Computed values

Q: What does r2SCAN meta-GGA give for tetragonal Ho2CdGe2 (P4/mbm)?
A: The highest phonon energy is 31 meV.

Q: What does r2SCAN meta-GGA give for VW4Si10 (I4/mmm)?
A: The highest phonon energy is 57 meV.

Q: What does r2SCAN meta-GGA give for hexagonal ErZnGa (P63mc)?
A: The highest phonon energy is 28 meV.

Task: estimate the r2SCAN meta-GGA result for YNiAl (P-62m).
Answer: highest phonon energy 38 meV